{"formula": "Ba2FeSbO6", "sg": "Cmmm", "xc": "r²SCAN+U", "net magnetic moment [μB/atom]": 0.00}
{"formula": "La3FeO5", "sg": "P63mc", "xc": "r²SCAN+U", "net magnetic moment [μB/atom]": 0.00}